Task: estimate the PBE+D3(BJ) result for a 2D slab of trigonal Nb3Cl8 (niobium chloride) (#164) (1L).
Answer: cleavage energy 0.28 J/m2

Q: What does DFT-PBEsol give for the (100) surface of D023 ZrAl3 (I4/mmm) (6.0 Å film)?
A: The work function is 4.35 eV.
In the lab, ZrAl3 (phase not stated) shows a work function of 3.31 eV (1400 K, approximate).

Task: estimate the PBE+D3(BJ) result for monoclinic MoReS4 (molybdenum rhenium sulfide) (#6).
Answer: lattice constant a 5.459 Å, lattice constant b 3.113 Å, lattice constant c 6.279 Å, density 6.669 g/cm³, mean distance to the nearest neighbour 2.385 Å and β of the conventional cell 106.7 °

Q: What does PBE+D3 give for a neutral Li vacancy (next to 1 Bi, 10 Li and 3 Sb) in Li6SbBi (R-3m) (under -0.5% of biaxial strain in the (0001) plane ({111} on the underlying cubic axes), 32-atom cell, from the pure elements) (remark: doubtful: it includes the strain energy of another functional's geometry)?
A: The formation energy is 1.02 eV.